crystal	case	theory	remark	result
TaCl4 adsorbed on N-terminated ε-TaN(10-11)	-	optB88-vdW//rev-vdW-DF2	the same calculation in rev-vdW-DF2 missed its lab check on binding energies	harmonic free energy of adsorption at 10 Pa (200 °C) -3.69 eV; harmonic free energy of adsorption at 10 Pa (300 °C) -3.39 eV; harmonic free energy of adsorption at 10 Pa (400 °C) -3.10 eV
ferroelectric orthorhombic zirconium dioxide	Cu on the Zr site	DD-RSH-CAM	this charge state isn't settled	distance from the Cu atom to its nearest neighbour, O (charge +5) 1.77 Å; displacement of the Cu atom from the lattice site (charge +5) 1.10 Å
a-InGaZnO (In:Ga:Zn = 3:1:2)	In atom (bonded to 6 O; 3.81 Å from the defect) at an O vacancy holding one H (charge +1; as H on metal; the missing O was bonded to 2 In, 1 Ga and 1 Zn; nearest metals Zn at 2.0 Å, In at 2.1 Å, Ga at 2.3 Å, In at 2.5 Å and Zn at 3.2 Å)	LAK on r2SCAN geometries	such values missed their lab check, which had only other elements; a learned potential made the glass	quadrupole coupling C_Q of ¹¹⁵In -136 MHz
polar orthorhombic (Pca21) HfO2 with Sm on 6.25% of the cation sites and compensating vacancies on 1.56% of the O sites	stress-free, one quasi-random Hf30Sm2O63 cell, single domain, axis 1 the long one and 3 along the polarization as counted from fluorite	r2SCAN+rVV10	not checked against measurements	elastic constant C44 92 GPa; elastic constant C55 86 GPa; elastic constant C66 123 GPa
HCHO(ads) on Si-terminated WSi2(112), tetragonal phase	-	r2SCAN+rVV10//rev-vdW-DF2	the same calculation in rev-vdW-DF2 missed its lab check on binding energies	harmonic free energy of adsorption at 10 Pa (200 °C) -0.76 eV; harmonic free energy of adsorption at 10 Pa (300 °C) -0.50 eV; harmonic free energy of adsorption at 10 Pa (400 °C) -0.24 eV
single ruthenium adatom on a pseudomorphic gold monolayer on ruthenium (0001)	-	transition-state theory on RPBE with r2SCAN+rVV10's prefactor	not checked against measurements; the added element's arrangement is assumed	rate per path of hopping in the easiest direction (25 °C) 4.6e+08 s⁻¹; rate per path of hopping in the easiest direction (100 °C) 2.6e+09 s⁻¹; rate per path of hopping in the easiest direction (250 °C) 1.8e+10 s⁻¹; rate per path of hopping in the easiest direction (400 °C) 5.4e+10 s⁻¹
first TS in the Sn-O bond-breaking reaction of HF2⁻(aq) with the SnO2 model cluster Sn(OH)3-OSn(OH)3	1 further explicit water, etchant at 1 mol/L, a path on which the metal first binds the new group; at this point: Sn-F forms	ωB97M-V/SMD//B3LYP-D4	-	Sn-O Wiberg bond order (bond to the leaving group) 0.69; intrinsic atomic orbital charge on the central Sn 1.98 e; intrinsic atomic orbital charge on the leaving O -1.04 e; Sn-F Wiberg bond order (forming bond) 0.05
O2 on bare low-quartz SiO2(0001) with siloxane bridges	intact molecule, surface coverage 0.70 nm^-2	rev-vdW-DF2//r2SCAN+rVV10	not checked against measurements	adsorption energy (negative if bound) -0.10 eV